Calculated properties

When Sb4Se5S (space group Pmn21) is calculated with r2SCAN meta-GGA (remark: doubtful: it includes the strain energy of another functional's geometry), the E_mix (ref. Sb2Se3 and Sb2S3, both Pnma) is 0.803 meV/atom.